According to LAK on r²SCAN geometries, a Ga atom (bonded to 4 O; 3.79 Å from the defect) at an O vacancy (charge 0; the missing O was bonded to 3 Ga; nearest metals Ga at 1.5 Å, Ga at 1.9 Å, Ga at 2.2 Å, Ga at 3.1 Å and Zn at 3.4 Å) in amorphous ternary oxide containing gallium and zinc in a mole ratio of 2 to 1 (remark: such values missed their lab check; a learned potential made the glass; includes a lasting rearrangement of the glass) has a quadrupole coupling C_Q of ⁷¹Ga of 7.4 MHz.
According to DD-PBE0 on HSE06 geometries, Mo on Ge's site in rutile GeO2 (P42/mnm) (charge +1, spin 1/2, about D2h symmetry, nucleus: O with 3 Ge at 1.85 to 1.92 Å, 4.5 Å from the atom with the most spin, mean of 4 alike) has an isotropic ¹⁷O hyperfine coupling a of -0.58 MHz, an axial ¹⁷O hyperfine coupling b (A∥ = a + 2b) of -0.40 MHz, a quadrupole coupling eQVzz/h of ¹⁷O of 7.91 MHz and a net spin on the atom (in its Voronoi cell) of 0.002 electrons.
At the r²SCAN ΔSCF on r²SCAN+rVV10 geometries level, a C atom (bonded to 2 H, N and C) of intact adsorbed HNEtMe on clean CoSi2(111) surface with Si–Co–Si trilayer termination (coverage 0.91 per nm²) (remark: its lab check passed, but had no case like this) shows a core-level C 1s binding energy (from the Fermi level, calibrated to one measured line) of 286.03 eV.
At the LC-ωPBE-D3(BJ)/SMD//B3LYP-D4 level, Ge–Ge bond scission in GeH(GeH3)2-GeH3 (Ge cluster model) by aqueous HF2⁻ in the presence of NH4⁺ (3 further explicit waters, etchant at 1 mol/L, its parts already together, direct path with no adduct) (remark: this method missed its lab check; the vibrations don't confirm a saddle) shows a Gibbs energy of the second transition state relative to the separated reactants (H transfer, 25 °C) of 167.6 kJ/mol.
According to PBEsol on HSE06 geometries, a sulfur dopant on an oxygen site next to a sulfur dopant on an oxygen site in wurtzite zinc oxide (charge +1, spin 1/2, about Cs symmetry, nucleus: S with 4 Zn at 2.27 to 2.34 Å, part of the defect and with the most spin, mean of 2 alike) (remark: this charge is never the stable one) has a quadrupole coupling eQVzz/h of ³³S of -12.0 MHz and a net spin on the atom (in its Voronoi cell) of 0.239 electrons.
At the HSE06 on r²SCAN geometries level, an O atom (bonded to 2 In and 2 Zn; 3.66 Å from the defect) at interstitial H (charge -1; as a hydroxyl; nearest metals Zn at 2.4 Å, Zn at 2.5 Å, In at 2.7 Å, In at 2.9 Å and In at 3.0 Å) in a-In–Ga–Zn–O with cation ratio In:Ga:Zn = 2:1:2 (remark: such values missed their lab check; a learned potential made the glass; it may ionize in a larger cell; metals trap two of the electrons, and in HSE06 such forms are almost never as stable as charge +1; includes a lasting rearrangement of the glass) shows a quadrupole coupling C_Q of ¹⁷O of 2.64 MHz.
According to HSE06 ΔSCF on r²SCAN+rVV10 geometries, a C atom (in C5H7O2; bonded to 3 H and C; C-C 1.50 Å) of reacted acetylacetone (enol) (split into C5H7O2 (on Hf) and H (on O)) on hydroxyl-covered m-HfO2(-111) with terminal OH at 2.3/nm², bridging OH at 2.3/nm² and H2O at 2.3/nm² (coverage 0.76 per nm²) (remark: its lab check passed, but had no case like this; other products may be lower) has a core-level C 1s binding energy (from the vacuum level of the adsorbate-free surface, calibrated to one measured line) of 290.41 eV.
According to r²SCAN+rVV10, the band of the Se-H stretch of weakly hydrogen-bonded SeH bonded to Si (one mode per cell) at the reacting site after the step H2Se(g) → SeH* + H* (at the two atoms of one dimer (bare Si and bare Si)) on otherwise Cl-terminated Si(001)-2×1 (2.4 nm² cell) (remark: the product may have lower forms) has a harmonic wavenumber of 2388 cm-1 and a harmonic wavenumber with D in place of H of 1700 cm-1.
At the r²SCAN with semicore states level, a Ga atom (bonded to 4 O at 1.83 to 1.93 Å) in amorphous ternary oxide containing indium and gallium in a mole ratio of 2 to 1 (defect-free, quenched sample 6) (remark: such values missed their lab check; a learned potential made the glass) shows a quadrupole coupling C_Q of ⁷¹Ga of 29.9 MHz.
According to r²SCAN+rVV10//rev-vdW-DF2, the CH3O adsorbate on the Ru(0001) slab with a pre-existing adlayer of 1.3 Cp rings/nm² (1.59 nm² cell) (remark: the same calculation in rev-vdW-DF2 missed its lab check on clean surfaces; the clean surface's cell may differ in width) has a change in adsorption energy from the clean surface (positive if weaker) of 0.09 eV.
At the G0W0@ωB97X-D3(BJ)//ωB97X-D3(BJ) level, gaseous Si(tBu)Cl3 (name: (tert-butyl)trichlorosilane) (remark: not checked against measurements) shows a binding energy of occupied level 14 (counted from the highest, with levels of like energy grouped) of 22.7 eV, a binding energy of occupied level 15 (counted from the highest, with levels of like energy grouped) of 25.3 eV, a binding energy of occupied level 16 (counted from the highest, with levels of like energy grouped) of 25.6 eV and a binding energy of occupied level 17 (counted from the highest, with levels of like energy grouped) of 26.4 eV.
At the r²SCAN+rVV10//rev-vdW-DF2 level, SiH3 adsorbed on Si-terminated IrSi(011) (axes b < a < c) precovered with 4.4 PF3 per nm² (1.57 nm² cell) (remark: the same calculation in rev-vdW-DF2 missed its lab check on clean surfaces; an adsorbed state may be short-lived) shows a formation energy (against SiH4(g) and H2(g)) of -0.80 eV and a change in adsorption energy from the clean surface (positive if weaker) of 0.88 eV.
According to HSE06 on r²SCAN geometries, a Ga atom (bonded to 4 O; to 5 O without the defect; 2.84 Å from the defect) at interstitial H (charge +1; as a hydroxyl; nearest metals Ga at 2.3 Å, Ga at 2.6 Å, In at 2.7 Å, Ga at 2.8 Å and In at 3.0 Å) in amorphous In-Ga-Zn oxide (In:Ga:Zn = 1:2:1) (remark: such values missed their lab check; a learned potential made the glass) has a quadrupole coupling C_Q of ⁷¹Ga of 15.1 MHz.
According to rev-vdW-DF2, the reaction cyclo[CH2CH2CH2CH2CH2]* → cyclo[CH2CH2CH2CH2CH]* + H* on Ir(100) (remark: not checked against measurements) has a reaction energy (each species adsorbed separately) of -0.41 eV.
According to HSE06-D3(BJ)//r²SCAN+rVV10, the reaction Ga(C2H5)* + F* + C2H6(g) → Ga(C2H5)2* + HF(g) at a top Ga atom (originally bonded to 5 F) on GaF3(01-12) at its fivefold site (2.01 nm² cell) (remark: not checked against measurements; a state may be metastable) has a reaction energy of the ligand's uptake of 1.94 eV.
According to TASK, an O vacancy near the interface of SiO2 on the polar faces of Al0.25Ga0.75N (1.0 Å into the amorphous SiO2 from interface 1, the metal face, (0001), of Al0.25Ga0.75N against SiO2, at a site bonded to 1 Al + 1 Si) (remark: one site in one model; includes a wider rearrangement of the stack; the same calculation in HSE06 missed its lab check) has a transition level above valence band of Al0.25Ga0.75N (+2/0) of 1.87 eV.
According to HSE06, Hf on Zr's site next to Mg on Zr's site in monoclinic ZrO2 (P21/c) (charge -1, spin 1/2, about C1 symmetry, nucleus: Hf with 7 O at 2.05 to 2.23 Å, part of the defect, 2.23 Å from the atom with the most spin) (remark: this charge is never the stable one; the isotropic part lacks core polarization) has an isotropic ¹⁷⁷Hf hyperfine coupling a of -16.5 MHz and an axial ¹⁷⁷Hf hyperfine coupling b (A∥ = a + 2b) of -0.73 MHz.
At the ωB97X-D3(BJ) level, the product complex of the gas-phase ligand exchange Hf(CH3O)2(CH3)2 + Al(CH3)3 → Hf(CH3O)(CH3)3 + Al(CH3O)(CH3)2 (singlet) shows a Hf-O distance (bond that the reaction breaks) of 2.17 Å, a Hf-O Mayer bond order (bond that the reaction breaks) of 0.49, a Al-C distance (bond that the reaction breaks) of 4.42 Å, a Al-C Mayer bond order (bond that the reaction breaks) of 0.00, a Hf-C distance (bond that the reaction forms) of 2.22 Å and a Hf-C Mayer bond order (bond that the reaction forms) of 1.04.
According to r2SCAN, interstitial hydrogen in amorphous indium magnesium oxide (In:Mg = 5:1) (charge +1, as a hydroxyl whose O is bonded to Mg at 2.07 Å, In at 2.22 Å, Mg at 2.41 Å, with the next O 2.03 Å from H) (remark: a learned potential made the glass; this method's wavenumbers just missed their lab check) has a harmonic O-H stretch wavenumber of 3442 cm-1, a O-H bond length of 0.982 Å and a Bader charge of H of 0.58 e.
At the r2SCAN level, the copper interstitial in zinc blende cadmium telluride (in the lowest form on its migration path) (remark: a rival form or path lies close; not checked against measurements) shows a lowest principal value of the elastic dipole (positive if it expands the crystal) (charge +1, Fermi level at the valence band top) of 2.4 eV, a middle principal value of the elastic dipole (positive if it expands the crystal) (charge +1, Fermi level at the valence band top) of 2.4 eV and a highest principal value of the elastic dipole (positive if it expands the crystal) (charge +1, Fermi level at the valence band top) of 4.8 eV.
According to HSE06, Hf on Al's site next to Ti on Al's site in wurtzite AlN (P63mc) (charge -1, spin 3/2, about C1 symmetry, nucleus: Al with 4 N at 1.80 to 1.91 Å, 3.2 Å from the atom with the most spin) (remark: the ground state is unsure) has a quadrupole coupling eQVzz/h of ²⁷Al of 4.35 MHz, a field-gradient asymmetry η of 0.82, a net spin on the atom (in its Voronoi cell) of 0.015 electrons, a net s spin on the atom (in its PAW sphere) of 0.006 electrons, a net p spin on the atom (in its PAW sphere) of 0.007 electrons and a net d spin on the atom (in its PAW sphere) of 0.002 electrons.
At the binary-encounter-Bethe (BEB) theory on Hartree-Fock orbitals with an ωB97M-V threshold level, gaseous CrO2(OH)(OiPr) (name: hydroxo(isopropoxo)dioxochromium) (remark: not checked against measurements; its ionization threshold is unsure) shows an electron-impact ionization rate coefficient (Maxwellian electrons, kT = 2 eV) of 1.1e-16 m³/s, an electron-impact ionization rate coefficient (Maxwellian electrons, kT = 3 eV) of 1.3e-15 m³/s, an electron-impact ionization rate coefficient (Maxwellian electrons, kT = 5 eV) of 1.2e-14 m³/s and an electron-impact ionization rate coefficient (Maxwellian electrons, kT = 10 eV) of 8e-14 m³/s.
At the r2SCAN level, a nitrogen dopant on a tellurium site next to a vacancy on the tellurium sublattice in cubic zinc telluride (in its lowest form at each charge) (remark: not checked against measurements) shows a relaxation volume (charge +1, Fermi level at the valence band top) of -22.3 Å³, a relaxation volume (charge +1, Fermi level at the conduction band bottom) of -6.1 Å³, a slope of the formation energy with tensile biaxial strain in the (001) plane (charge +1, Fermi level at the valence band top, minimum over orientations) of 28 meV/%, a slope of the formation energy with tensile biaxial strain in the (001) plane (charge +1, Fermi level at the valence band top, maximum over orientations) of 81 meV/%, a slope of the formation energy with tensile strain under uniaxial stress along [110] (charge +1, Fermi level at the valence band top, minimum over orientations) of -7 meV/% and a slope of the formation energy with tensile strain under uniaxial stress along [110] (charge +1, Fermi level at the valence band top, maximum over orientations) of 44 meV/%.
At the PBEsol on r²SCAN geometries level, a sodium dopant on a vanadium site in hexagonal vanadium nitride (VN) (P-6m2) (rich limits set by the pure elements or spontaneous vacancies, ignoring other compounds) (remark: not checked against measurements; a structure wasn't relaxed in its final electronic state) shows a solution energy (V-rich, Na from bulk Na) of 5.66 eV and a solution energy (N-rich, Na from bulk Na) of 2.90 eV.
According to PBEsol, the band of the antisymmetric deformation of CH3 bonded to C (mixed with the scissor of CH2 bonded to C and N; 4 modes per cell) at the reacting site after the step O-SiMe3* + SiH2(NEt2)2 → O-SiH2(NEt2)* + SiMe3(NEt2) (earlier: SiMe3(NMe2) binds at O-H and loses NMe2 as HNMe2) on hydroxylated α-cristobalite SiO2(101) (single silanols, 4.9 OH/nm²) (1.6 nm² cell) (remark: such values missed their lab check in r2SCAN+rVV10; the product may have lower forms) has a harmonic wavenumber (intensity-weighted mean) of 1422 cm-1.
According to ωB97X-D3(BJ), gaseous BMe2(NC4H8)⁺ (doublet, cation of: dimethyl(pyrrolidino)borane) has a Hirshfeld charge on the B atom of 0.27 e, a Hirshfeld charge on each methyl ligand of 0.04 e, a Hirshfeld charge on the pyrrolidino ligand of 0.64 e, a Hirshfeld spin population on the B atom of 0.04, a Hirshfeld spin population on each methyl ligand of 0.04 and a Hirshfeld spin population on the pyrrolidino ligand of 0.89.
According to optB88-vdW//rev-vdW-DF2, the reaction CH2N* → CH2* + N* on Si/Ti-terminated Ti5Si3(0001) (remark: the same calculation in rev-vdW-DF2 missed its lab check; the program warned about an electronic state) has an activation barrier from the adsorbed reactant of 1.00 eV.
At the TASK level, N on Si's site near the interface of SiO2 on Si(001) (model 2) (3.1 Å into the Si from interface 1) (remark: one site in one model; the same calculation in HSE06 missed its lab check) shows a transition level above valence band of Si (0/-1) of 0.77 eV.
At the r2SCAN level, a chromium dopant on a lanthanum site in A-type lanthanum oxide (net spin 5 μB at charge -2 and 4 μB at charge -3) (remark: one charge is never the lowest (negative U); the spin is unsure; it has rearranged away from the named sites; one vibration describes it poorly; from an extrapolated curve; such values missed their lab check) shows a Huang Rhys factor (charge -3, from the geometry of charge -2) of 48.
According to transition-state theory on rev-vdW-DF2//r²SCAN+rVV10, the etch step (*N)2(*NH)Si(NH2) + HCl(g) → (*N)2(*NH)SiCl + NH3(g) (HCl replacing NH2) on β-Si3N4(0001) with 6.0 × 10^14 cm⁻² NH2 and 6.0 × 10^14 cm⁻² NH (1.50 nm² cell) (remark: r2SCAN+rVV10 missed its lab check on barriers; a higher saddle may lie on the way; the saddle covers only a later part of the step) has a log10 of the rate of crossing the barrier in s⁻¹ (from the gas at 1 Torr, per free site, 250 °C) of -7.0, a log10 of the rate of crossing the barrier in s⁻¹ (from the gas at 1 Torr, per free site, 600 °C) of -3.1, a log10 of the rate constant of crossing the barrier in s⁻¹ (from the adsorbed state, 25 °C) of -17.5, a log10 of the rate constant of crossing the barrier in s⁻¹ (from the adsorbed state, 250 °C) of -4.3 and a log10 of the rate constant of crossing the barrier in s⁻¹ (from the adsorbed state, 600 °C) of 2.7.
At the HISS level, a carbon dopant on an oxygen site in HZO (HfZrO4) (Pc) (on the O site with 2 Hf + 2 Zr neighbours at a mean 2.19 Å, and after taking an electron on the O site with 2 Hf + 2 Zr neighbours at a mean 2.19 Å, net spin 0 μB at charge +4 and 1 μB at charge +3, in a metastable form at charge +3) (remark: it has rearranged away from the named sites; the carrier changes its orbital on the way; such barriers missed their lab check, and real ones can be far lower) shows a Marcus capture barrier (electron capture at charge +4) of 0.01 eV.
At the dielectric-dependent range-separated hybrid r²SCAN level, Si-for-Ge substitution in suspended single-layer GeS with puckered (phosphorene-like) structure (remark: an unsure charge correction; a charge is only barely stable; such values missed their lab check) shows a transition level above valence band (0/-2) of 3.05 eV, a transition level below conduction band (0/-2) of 0.41 eV and a transition level relative to the vacuum level (0/-2) of -3.09 eV.